Relaxed structures from a DFT study of Au on Si's site at the perfect 60° dislocation in Si (Fd-3m)

They can include metastable forms and reference structures, such as a clean host or a free molecule. Learned potentials proposed many of the starting structures, and made any amorphous part.

The defect in the dipole's cell (AuSi575, charge +1, net moment 0.4 μB), relaxed in r2SCAN:
576
Lattice="18.2425 -18.9558 -1.0481 21.6862 18.9558 0.6063 0 0 15.3992" pbc="T T T"
Si 23.803 -0.398 -0.175
Si 25.949 0.455 -0.175
Si 17.621 -2.758 -0.065
Si 19.827 -16.201 0.011
Si 22.111 -15.4 0.022
Si 20.049 -6.716 0.048
Si 22.26 -5.918 0.048
Si 15.471 -3.596 0.003
Si 22.101 -3.552 -0.037
Si 24.311 -2.727 -0.014
Si 15.491 -15.429 0.069
Si 15.644 -13.078 0.135
Si 22.277 -13.03 0.071
Si 24.55 -12.263 0.11
Si 17.849 -12.248 0.089
Si 17.893 -9.887 0.105
Si 24.597 -9.866 0.107
Si 20.104 -9.081 0.081
Si 13.497 -6.835 0.143
Si 26.847 -6.63 0.119
Si 15.639 -5.949 0.084
Si 29.099 -3.259 0.139
Si 11.295 -3.18 0.14
Si 13.539 -9.153 0.173
Si 26.852 -9.06 0.164
Si 29.096 -5.726 0.182
Si 11.34 -9.887 0.341
Si 10.889 -0.932 0.328
Si 31.551 -2.617 0.371
Si 9.127 -6.149 0.476
Si 38.803 -0.425 0.519
Si 32.314 -0.328 0.534
Si 6.913 -6.797 0.598
Si 9.142 -3.862 0.587
Si 34.567 0.398 0.552
Si 34.961 2.74 0.733
Si 4.993 -2.749 0.754
Si 30.799 3.838 0.907
Si 33.026 6.763 0.882
Si 5.436 -0.412 0.968
Si 7.709 0.312 1.036
Si 1.151 0.41 0.975
Si 30.809 6.12 1.007
Si 8.399 2.622 1.132
Si 28.599 9.851 1.129
Si 29.169 0.733 1.226
Si 28.686 3.004 1.255
Si 10.838 3.295 1.34
Si 10.839 5.75 1.294
Si 26.466 6.749 1.283
Si 13.085 9.069 1.314
Si 26.413 9.082 1.277
Si 24.306 13.058 1.343
Si 17.672 5.915 1.429
Si 24.298 5.93 1.383
Si 13.091 6.642 1.357
Si 19.885 6.71 1.425
Si 19.835 9.073 1.397
Si 15.342 9.867 1.374
Si 22.047 9.874 1.37
Si 22.097 12.234 1.394
Si 15.39 12.262 1.376
Si 17.665 13.023 1.415
Si 24.462 15.412 1.419
Si 15.615 2.729 1.492
Si 22.303 2.747 1.533
Si 17.824 3.549 1.51
Si 24.456 3.582 1.465
Si 17.836 15.391 1.469
Si 20.121 16.188 1.478
Si 13.968 -0.454 1.672
Si 20.521 -0.412 1.725
Si 16.106 0.391 1.66
Si 22.697 0.406 1.735
Si 27.196 -0.31 1.778
Si 18.765 -15.399 1.948
Si 18.75 -3.565 1.877
Si 25.536 -3.504 1.942
Si 14.371 -2.805 1.922
Si 20.935 -2.757 1.867
Si 16.53 -16.236 1.975
Si 18.935 -13.038 2.004
Si 21.171 -12.236 1.997
Si 21.221 -9.868 2.006
Si 16.798 -9.096 2.035
Si 23.457 -9.078 2.022
Si 16.737 -6.742 2.009
Si 23.417 -6.699 1.984
Si 18.921 -5.926 1.965
Si 25.65 -5.884 2.022
Si 12.36 -3.908 2.045
Si 27.774 -2.62 2.008
Si 14.583 -12.261 2.068
Si 14.614 -9.924 2.095
Si 27.974 -9.911 2.109
Si 30.228 -6.603 2.133
Si 12.433 -6.19 2.12
Si 10.236 -9.167 2.302
Si 32.522 -5.875 2.251
Si 32.65 -3.491 2.297
Si 10.228 -6.867 2.364
Si 34.999 -2.76 2.359
Si 31.254 0.679 2.36
Si 5.866 -5.972 2.544
Si 8.124 -2.954 2.545
Si 35.543 -0.435 2.472
Si 37.799 0.38 2.473
Si 5.939 -3.644 2.648
Si 33.971 3.615 2.678
Si 10.842 -0.898 2.773
Si 31.77 2.935 2.772
Si 34.065 5.944 2.778
Si 2.194 -0.401 2.901
Si 4.48 0.405 2.937
Si 8.564 -0.67 2.957
Si 4.956 2.744 2.995
Si 29.718 6.823 2.972
Si 29.696 9.124 3.033
Si 7.3 3.469 3.059
Si 7.421 5.862 3.092
Si 27.569 5.988 3.2
Si 9.708 6.608 3.195
Si 11.961 9.916 3.218
Si 25.32 9.903 3.197
Si 25.351 12.236 3.246
Si 12.143 2.629 3.319
Si 27.675 3.65 3.284
Si 14.281 5.883 3.303
Si 16.516 6.696 3.341
Si 23.192 6.725 3.306
Si 16.479 9.076 3.308
Si 23.138 9.078 3.286
Si 18.719 9.861 3.322
Si 18.773 12.229 3.336
Si 21.014 13.028 3.328
Si 25.561 2.785 3.4
Si 14.389 3.499 3.38
Si 21.17 3.559 3.436
Si 21.005 5.917 3.354
Si 21.193 15.389 3.392
Si 23.437 16.216 3.371
Si 12.682 0.309 3.5
Si 18.985 2.75 3.456
Si 17.21 -0.421 3.627
Si 19.373 0.403 3.62
Si 23.911 -0.396 3.679
Si 26.078 0.477 3.685
Si 15.482 -3.6 3.848
Si 22.102 -3.554 3.812
Si 17.629 -2.764 3.792
Si 24.318 -2.742 3.835
Si 19.829 -16.199 3.864
Si 15.477 -15.432 3.907
Si 22.108 -15.395 3.873
Si 22.275 -13.028 3.921
Si 17.845 -12.252 3.937
Si 20.102 -9.084 3.929
Si 20.048 -6.719 3.895
Si 15.639 -5.955 3.939
Si 22.26 -5.922 3.895
Si 11.218 -2.998 3.852
Si 15.636 -13.078 3.975
Si 24.547 -12.263 3.959
Si 17.891 -9.891 3.954
Si 24.593 -9.87 3.956
Si 26.849 -9.07 4.016
Si 13.511 -6.873 4.047
Si 26.839 -6.646 3.971
Si 29.091 -5.758 4.035
Si 29.081 -3.311 3.987
Si 13.545 -9.184 4.051
Si 11.339 -9.907 4.195
Si 31.516 -2.648 4.208
Si 9.136 -6.098 4.315
Si 32.12 -0.327 4.28
Si 6.922 -6.761 4.442
Si 9.134 -3.8 4.412
Si 38.824 -0.435 4.385
Si 34.444 0.403 4.359
Si 5.017 -2.751 4.62
Si 34.938 2.733 4.57
Si 33.019 6.741 4.735
Si 1.146 0.413 4.826
Si 30.808 3.78 4.768
Si 5.535 -0.425 4.86
Si 30.805 6.077 4.859
Si 7.878 0.29 4.974
Si 8.432 2.628 4.993
Si 28.6 9.886 4.976
Si 10.845 5.755 5.149
Si 26.438 6.825 5.089
Si 26.401 9.14 5.103
Si 10.854 3.303 5.199
Si 24.297 5.937 5.225
Si 13.095 6.644 5.208
Si 13.086 9.071 5.164
Si 19.834 9.074 5.248
Si 15.344 9.864 5.226
Si 22.048 9.878 5.217
Si 22.098 12.238 5.244
Si 15.393 12.255 5.23
Si 24.313 13.051 5.197
Si 15.602 2.729 5.338
Si 28.722 2.952 5.273
Si 24.449 3.584 5.309
Si 17.667 5.913 5.279
Si 19.882 6.709 5.274
Si 17.668 13.015 5.267
Si 17.842 15.38 5.324
Si 24.477 15.409 5.279
Si 20.124 16.182 5.33
Si 22.298 2.752 5.37
Si 17.817 3.545 5.357
Si 13.832 -0.5 5.494
Si 15.996 0.38 5.492
Si 22.702 0.408 5.542
Si 20.538 -0.413 5.553
Si 18.754 -3.57 5.73
Si 20.937 -2.76 5.715
Si 27.242 -0.325 5.674
Si 16.516 -16.235 5.818
Si 18.757 -15.404 5.798
Si 21.168 -12.24 5.849
Si 23.414 -6.703 5.835
Si 18.928 -5.929 5.816
Si 12.287 -3.74 5.807
Si 25.535 -3.507 5.794
Si 14.373 -2.808 5.759
Si 18.929 -13.043 5.854
Si 14.597 -12.276 5.923
Si 21.217 -9.871 5.856
Si 16.802 -9.096 5.886
Si 23.455 -9.083 5.873
Si 16.744 -6.741 5.86
Si 12.386 -6.064 5.935
Si 25.648 -5.889 5.875
Si 27.783 -2.64 5.86
Si 14.63 -9.95 5.954
Si 27.974 -9.911 5.961
Si 30.228 -6.609 5.989
Si 10.24 -9.147 6.141
Si 32.52 -5.874 6.1
Si 32.643 -3.486 6.141
Si 10.22 -6.845 6.203
Si 34.991 -2.76 6.201
Si 35.483 -0.426 6.281
Si 37.764 0.381 6.303
Si 31.38 0.648 6.263
Si 5.882 -5.962 6.402
Si 8.186 -2.951 6.42
Si 29.096 0.87 6.396
Si 5.984 -3.632 6.513
Si 34.004 3.622 6.535
Si 31.818 2.935 6.636
Si 34.077 5.948 6.63
Si 2.174 -0.401 6.739
Si 4.441 0.414 6.751
Si 4.954 2.747 6.839
Si 29.71 6.845 6.805
Si 8.768 -0.726 6.915
Si 7.299 3.482 6.901
Si 7.419 5.87 6.939
Si 29.701 9.144 6.87
Si 27.504 6.162 7.027
Si 9.707 6.611 7.046
Si 27.572 3.88 7.067
Si 23.193 6.733 7.149
Si 23.14 9.085 7.134
Si 11.962 9.912 7.072
Si 25.329 9.898 7.061
Si 25.365 12.236 7.104
Si 12.147 2.598 7.179
Si 25.554 2.792 7.237
Si 14.387 3.49 7.234
Si 14.278 5.877 7.156
Si 21.008 5.917 7.201
Si 16.513 6.692 7.193
Si 16.477 9.073 7.161
Si 18.717 9.858 7.174
Si 18.771 12.226 7.191
Si 21.011 13.024 7.181
Si 21.186 15.384 7.246
Si 23.424 16.214 7.216
Si 18.983 2.75 7.301
Si 21.168 3.557 7.281
Si 17.202 -0.418 7.438
Si 12.747 0.283 7.424
Si 19.375 0.401 7.441
Si 23.81 -0.401 7.507
Si 25.952 0.443 7.493
Si 17.619 -2.759 7.633
Si 19.826 -16.204 7.714
Si 22.11 -15.403 7.724
Si 20.046 -6.721 7.748
Si 22.257 -5.923 7.747
Si 15.469 -3.597 7.702
Si 22.098 -3.558 7.662
Si 24.307 -2.736 7.68
Si 15.487 -15.435 7.766
Si 15.639 -13.083 7.835
Si 22.276 -13.033 7.772
Si 17.844 -12.252 7.788
Si 24.549 -12.267 7.812
Si 17.89 -9.891 7.806
Si 24.594 -9.871 7.808
Si 20.101 -9.085 7.78
Si 13.497 -6.834 7.842
Si 26.841 -6.642 7.822
Si 15.639 -5.95 7.783
Si 29.091 -3.299 7.843
Si 11.296 -3.178 7.839
Si 13.54 -9.152 7.871
Si 26.849 -9.068 7.867
Si 29.094 -5.751 7.889
Si 11.341 -9.883 8.039
Si 10.889 -0.93 8.029
Si 31.536 -2.635 8.063
Si 9.127 -6.144 8.177
Si 38.791 -0.426 8.234
Si 32.224 -0.33 8.188
Si 34.501 0.394 8.237
Si 6.913 -6.789 8.299
Si 9.143 -3.858 8.288
Si 34.955 2.728 8.427
Si 4.994 -2.75 8.456
Si 30.799 3.843 8.586
Si 33.027 6.768 8.575
Si 5.439 -0.413 8.671
Si 7.711 0.311 8.738
Si 1.145 0.407 8.684
Si 30.812 6.126 8.693
Si 29.039 0.916 8.848
Si 8.4 2.622 8.834
Si 28.597 9.861 8.831
Si 28.635 3.166 8.97
Si 10.839 3.296 9.041
Si 10.839 5.75 8.996
Si 26.431 6.817 8.998
Si 13.085 9.069 9.017
Si 26.396 9.132 8.987
Si 24.308 13.053 9.043
Si 24.434 3.596 9.141
Si 17.672 5.916 9.128
Si 24.284 5.945 9.074
Si 13.091 6.642 9.059
Si 19.885 6.709 9.123
Si 19.836 9.073 9.097
Si 15.342 9.867 9.078
Si 22.049 9.874 9.069
Si 22.098 12.233 9.094
Si 15.389 12.263 9.084
Si 17.665 13.022 9.119
Si 24.464 15.407 9.12
Si 15.615 2.729 9.191
Si 22.287 2.753 9.221
Si 17.823 3.55 9.207
Si 17.831 15.391 9.177
Si 20.118 16.186 9.183
Si 13.969 -0.454 9.372
Si 20.506 -0.413 9.409
Si 27.169 -0.287 9.441
Si 16.107 0.392 9.359
Si 22.673 0.41 9.403
Si 18.759 -15.401 9.648
Si 18.747 -3.567 9.575
Si 25.538 -3.489 9.639
Si 14.371 -2.805 9.621
Si 20.931 -2.757 9.562
Si 16.521 -16.237 9.675
Si 18.932 -13.039 9.703
Si 21.17 -12.236 9.697
Si 21.221 -9.867 9.705
Si 16.795 -9.098 9.735
Si 23.458 -9.075 9.722
Si 16.735 -6.744 9.709
Si 23.419 -6.694 9.684
Si 18.919 -5.927 9.665
Si 25.652 -5.874 9.722
Si 12.359 -3.909 9.745
Si 27.778 -2.596 9.698
Si 14.578 -12.263 9.766
Si 14.611 -9.927 9.794
Si 27.973 -9.911 9.812
Si 30.226 -6.605 9.842
Si 12.433 -6.191 9.819
Si 10.236 -9.167 10
Si 32.515 -5.867 9.957
Si 32.631 -3.477 10.006
Si 31.149 0.709 10.001
Si 10.228 -6.867 10.064
Si 34.98 -2.755 10.062
Si 5.866 -5.971 10.248
Si 8.125 -2.953 10.247
Si 35.468 -0.421 10.177
Si 37.752 0.383 10.176
Si 5.94 -3.644 10.35
Si 31.765 2.93 10.447
Si 33.967 3.611 10.364
Si 10.844 -0.899 10.474
Si 34.059 5.94 10.471
Si 2.197 -0.404 10.603
Si 4.482 0.404 10.638
Si 8.567 -0.67 10.658
Si 4.956 2.743 10.697
Si 29.716 6.822 10.664
Si 29.697 9.125 10.729
Si 7.3 3.469 10.761
Si 7.421 5.862 10.794
Si 27.539 6.06 10.905
Si 9.708 6.607 10.898
Si 11.961 9.914 10.923
Si 25.315 9.914 10.919
Si 12.145 2.628 11.02
Si 27.627 3.739 10.977
Si 14.282 5.882 11.004
Si 16.517 6.694 11.042
Si 23.188 6.726 11.008
Si 16.48 9.074 11.01
Si 23.135 9.079 10.988
Si 18.72 9.859 11.023
Si 18.774 12.227 11.039
Si 25.349 12.244 10.957
Si 21.016 13.025 11.03
Si 25.527 2.823 11.077
Si 14.391 3.498 11.081
Si 21.165 3.559 11.134
Si 21.001 5.917 11.055
Si 21.194 15.386 11.094
Si 23.439 16.212 11.072
Si 12.684 0.308 11.201
Si 18.981 2.75 11.154
Si 17.211 -0.422 11.327
Si 23.856 -0.385 11.345
Si 19.376 0.403 11.318
Si 25.999 0.51 11.314
Si 15.479 -3.603 11.547
Si 22.101 -3.548 11.51
Si 17.627 -2.765 11.49
Si 24.313 -2.721 11.526
Si 19.826 -16.198 11.562
Si 15.467 -15.432 11.605
Si 22.106 -15.393 11.572
Si 22.275 -13.025 11.62
Si 17.844 -12.251 11.635
Si 20.103 -9.082 11.628
Si 20.049 -6.715 11.595
Si 15.635 -5.96 11.638
Si 22.262 -5.915 11.594
Si 11.218 -3 11.553
Si 15.633 -13.076 11.674
Si 24.547 -12.259 11.659
Si 17.891 -9.889 11.654
Si 24.594 -9.865 11.656
Si 26.848 -9.063 11.717
Si 13.506 -6.881 11.746
Si 26.838 -6.635 11.671
Si 29.085 -5.743 11.737
Si 29.075 -3.287 11.684
Si 13.536 -9.193 11.75
Si 11.328 -9.924 11.892
Si 31.491 -2.616 11.916
Si 9.136 -6.101 12.015
Si 31.973 -0.262 12.005
Si 6.923 -6.767 12.143
Si 9.134 -3.803 12.113
Si 38.811 -0.432 12.073
Si 34.36 0.423 12.078
Si 5.018 -2.751 12.321
Si 34.922 2.742 12.27
Si 30.786 3.735 12.443
Si 33.004 6.719 12.431
Si 1.138 0.414 12.519
Si 30.785 6.042 12.547
Si 5.538 -0.425 12.559
Si 7.88 0.29 12.675
Si 8.433 2.628 12.694
Si 28.601 9.879 12.678
Si 28.698 2.828 12.819
Si 10.846 5.755 12.849
Si 26.437 6.822 12.823
Si 26.401 9.139 12.824
Si 10.854 3.303 12.899
Si 24.292 5.94 12.929
Si 13.095 6.644 12.909
Si 13.087 9.07 12.866
Si 19.835 9.071 12.95
Si 15.343 9.866 12.927
Si 22.048 9.874 12.922
Si 22.099 12.235 12.946
Si 15.392 12.259 12.931
Si 24.312 13.052 12.906
Si 15.603 2.728 13.039
Si 24.44 3.588 13.013
Si 17.668 5.91 12.981
Si 19.883 6.706 12.978
Si 17.667 13.017 12.966
Si 17.837 15.383 13.02
Si 24.478 15.409 12.983
Si 20.12 16.183 13.027
Si 22.289 2.756 13.073
Si 17.82 3.542 13.06
Si 13.835 -0.502 13.195
Si 16.001 0.378 13.195
Si 22.705 0.415 13.247
Si 20.539 -0.408 13.257
Si 27.07 -0.237 13.3
Si 18.755 -3.566 13.429
Si 20.939 -2.754 13.415
Si 16.513 -16.231 13.515
Si 18.755 -15.4 13.495
Si 21.171 -12.233 13.548
Si 23.425 -6.68 13.535
Si 18.93 -5.924 13.515
Si 12.286 -3.744 13.508
Si 25.548 -3.449 13.489
Si 14.372 -2.811 13.459
Si 27.804 -2.536 13.546
Si 18.931 -13.037 13.552
Si 14.607 -12.261 13.623
Si 21.224 -9.861 13.556
Si 16.806 -9.088 13.585
Si 23.463 -9.067 13.572
Si 16.747 -6.735 13.56
Si 12.383 -6.07 13.635
Si 25.663 -5.852 13.574
Si 14.636 -9.939 13.654
Si 27.975 -9.907 13.66
Si 30.227 -6.599 13.687
Si 10.236 -9.16 13.84
Si 32.517 -5.86 13.796
Si 32.639 -3.468 13.838
Si 10.217 -6.855 13.902
Si 34.989 -2.752 13.897
Si 35.474 -0.417 13.964
Si 37.76 0.386 13.991
Si 5.883 -5.965 14.103
Si 8.186 -2.953 14.12
Si 31.442 0.745 14.095
Au 29.062 0.798 14.144
Si 5.984 -3.635 14.213
Si 34.029 3.657 14.238
Si 31.839 3.011 14.347
Si 34.09 5.973 14.332
Si 2.174 -0.398 14.431
Si 4.441 0.416 14.446
Si 4.954 2.749 14.536
Si 29.715 6.818 14.502
Si 8.767 -0.727 14.615
Si 7.3 3.484 14.6
Si 7.42 5.872 14.637
Si 29.698 9.122 14.568
Si 27.63 3.731 14.721
Si 27.539 6.048 14.709
Si 9.708 6.614 14.744
Si 23.142 9.079 14.839
Si 11.962 9.919 14.77
Si 25.331 9.893 14.775
Si 25.366 12.233 14.811
Si 12.147 2.596 14.879
Si 25.545 2.791 14.944
Si 14.387 3.488 14.935
Si 14.278 5.874 14.856
Si 21.01 5.915 14.907
Si 16.513 6.69 14.893
Si 23.197 6.726 14.86
Si 16.477 9.07 14.859
Si 18.716 9.858 14.873
Si 18.771 12.226 14.888
Si 21.01 13.024 14.879
Si 21.186 15.384 14.941
Si 23.423 16.219 14.914
Si 18.987 2.75 15.006
Si 21.174 3.554 14.992
Si 17.209 -0.416 15.142
Si 12.746 0.282 15.123
Si 19.385 0.402 15.151
